## gas-phase dissociative ionization e⁻ + BMe(OiPr) → B(OiPr) + CH3⁺ + 2 e⁻
CCSD(T)//ωB97X-D3(BJ) results
remark: not checked against measurements
thermodynamic threshold energy at 0 K: 12.09 eV

## the reaction Ta((CH3)3CN)(N(CH3)2)3(NH)* → Ta((CH3)3CN)(HN(CH3)2)(N(CH3)2)2N* on N-terminated ε-TaN(10-11)
harmonic transition-state theory on r2SCAN+rVV10//rev-vdW-DF2 results
remark: the same calculation in rev-vdW-DF2 missed its lab check on barriers
log₁₀ of the forward rate constant kf (s⁻¹) at 200 °C: -0.3
log₁₀ of the forward rate constant kf (s⁻¹) at 300 °C: 1.9
log₁₀ of the forward rate constant kf (s⁻¹) at 400 °C: 3.5
300 °C reverse rate constant, log10(k/s⁻¹): 3.8

## reaction Mo((CH3)3CN)2(N(CH3)2)2* → Mo(CH3C(CH2)(CH3)N)((CH3)3CN)(N(CH3)2)2* + H* on Mo(110) precovered with 1.7 N(CH3)2 per nm², periodic surface cell of 1.75 square nanometres
harmonic transition-state theory on RPBE//rev-vdW-DF2 results
remark: may be too fast, as any rise to the separated fragments isn't counted
base-10 logarithm of the reaction probability per incident gas molecule at 300 °C, if not blocked by the layer: -19.9

## trisilylamine adsorbed on TiN(111), with a full layer of O in the places of the next N, and H on one O in three, intact molecule, surface coverage 1.08 nm^-2
r2SCAN+rVV10 results
remark: not checked against measurements; an idealized termination
Ead (negative values indicate attraction to the surface): -0.68 eV